First-principles data

vdW-DF-cx predicts that Ag3In3SnSb (Pmm2, no. 25) (remark: doubtful: it includes the strain energy of another functional's geometry) has a ΔHf of 0.09 eV atom⁻¹.
r²SCAN gives Co3NiSi8 (C2/m) (-1% uniaxial strain along [010]) a volume of 12.5 A^3/atom.